Computed values

Crystal	Symmetry	System	Functional	Remark	m_e* [mₑ]
Sr₃ZrHfTiO₉	Amm2	-	LDA	-	0.64
1T-HfS₂	-	-	PBE+D3(BJ)	-	0.55
YScTa₂O₈	P1	-	PBEsol	-	2.03
4H-CdI₂	P6₃mc	-	r2SCAN+D3(BJ)	-	0.47
KLaZrSnO6	I4/mmm	-	PBE	-	2.55
K₄Ag₂NbVS₈	F222	-	MS2	-	4.48
Sn₃PtSe₇S	Cm	-	PBEsol	doubtful: the gap is so narrow that the bands may be inverted	0.53
CaZnCd₂O₄	P4̄2m	-	vdW-DF2	-	0.22
Al2GaB3N3P3	P31m	-	PBE	-	0.28
Ge8S4TeSe3	Cm	-	rev-vdW-DF2	-	0.30
SnGe₂Se₂Te	P3m1	-	GLLB-SC	-	0.29
2H-WTe₂	-	two-dimensional structure, 1L nanosheet	LDA	-	0.30